{"compound": "Rb4Ce3PuSe8", "space_group": "R-3m", "method": "r2SCAN+rVV10", "separation of the two highest valence bands in the VBM spin channel [eV]": 0.00, "ΔE to VB top of opposite spin [eV]": 0.01}
{"compound": "CdYCsBr6", "space_group": "P312", "method": "r2SCAN+rVV10 shifted to the HSE06 gap", "static index of refraction (electronic only)": 1.75, "electronic dielectric constant": 3.07, "n(589 nm)": 1.79, "birefringence in the long-wavelength limit": 0.012, "birefringence at a wavelength of 589 nm": 0.016, "Abbe coefficient": 28}
{"compound": "Cu8Ir", "space_group": "I4/mmm", "method": "r2SCAN", "real dielectric function ε_1(633 nm)": -11, "imaginary dielectric function ε_2(633 nm)": 20}
{"compound": "LaAu10Zn2", "space_group": "Fmmm", "method": "r2SCAN", "bulk resistivity times mean free path along the axis where the product is largest [×10⁻¹⁶ Ω m²]": 21.7}
{"compound": "Rh3NiB2", "space_group": "Ibam", "method": "r2SCAN", "nearest-neighbour bond length d(Ni–B) [angstrom]": 2.07, "nearest-neighbour bond length d(Rh–B) [angstrom]": 2.15}
{"compound": "In3Au3AgPd2", "space_group": "P-62m", "method": "r2SCAN", "real dielectric function ε_1(633 nm)": -12, "imaginary dielectric function ε_2(633 nm)": 8.6}
{"compound": "ZnPt2PdSc4", "space_group": "R-3m", "method": "r2SCAN", "average atomic basin volume of scandium from Bader analysis [Å^3]": 10.7, "average atomic basin volume of palladium from Bader analysis [Å^3]": 23.1, "average atomic basin volume of platinum from Bader analysis [Å^3]": 28.7, "average atomic basin volume of zinc from Bader analysis [Å^3]": 19.7}
{"compound": "Rb2Se2O7", "space_group": "C2/c", "method": "r2SCAN+SOC", "r2SCAN band gap with spin-orbit coupling [eV]": 4.07}
{"compound": "Ga2CuSc8", "space_group": "C2/m", "method": "r2SCAN", "density of states at the Fermi level [per eV per atom]": 0.65}
{"compound": "K2GeI6O18", "space_group": "R-3", "method": "HSE06", "computed band gap [eV]": 4.53}
{"compound": "C20H20O6", "space_group": "P-1", "method": "r2SCAN+rVV10", "number of electrons in occupied 2p states per C atom": 2.7, "band center ε_2p − E_VBM of occupied C states [eV]": -5.05, "number of electrons in occupied 1s states per H atom": 0.7, "band center ε_1s − E_VBM of occupied H states [eV]": -5.83, "number of electrons in occupied 2p states per O atom": 4.4, "band center ε_2p − E_VBM of occupied O states [eV]": -4.71}
{"compound": "Rh4CoCr3", "space_group": "I4/mmm", "method": "r2SCAN", "plasma frequency ω_p [eV]": 4.06, "Fermi-surface rms average of v_F [×10⁵ m/s]": 3.19, "bulk resistivity × electron mean free path [×10⁻¹⁶ Ω m²]": 10.4, "lowest free-carrier plasma energy [eV]": 2.63, "ω_p,max [eV]": 4.61, "product of resistivity and electron mean free path along the most favourable axis [×10⁻¹⁶ Ω m²]": 8.24}